[LDA] KNaPbHgCl6 (space group R3) (remark: doubtful: it includes the strain energy of another functional's geometry): ΔE_mix vs. R3 K2PbHgCl6 and R3 Na2PbHgCl6 = 4.517 meV per atom